Simulation summary

1. a-InGaZnO4 at a low density of 5.24 g/cm³, O atom (neighbours Ga at 1.85 Å (which has 4 O), Zn at 1.98 Å (4 O), In at 2.17 Å (6 O)), defect-free, quenched sample 8: LAK ΔSCF on r2SCAN geometries (remark: not checked against measurements; a learned potential made the glass) O 1s core-level shift (CLS) from the mean O binding energy in the pristine film -0.43 eV